scission of a ring bond in cyclo[CCCHCHCHCH]*, yielding CCHCHCHCHC*, on Mo(110)
functional: harmonic transition-state theory on RPBE//rev-vdW-DF2
log10 of the forward rate constant in s⁻¹ (200 °C): -0.1
log10 of the forward rate constant in s⁻¹ (300 °C): 2.0
log10 of the forward rate constant in s⁻¹ (400 °C): 3.6
log10 of the backward rate constant in s⁻¹ (300 °C): 1.3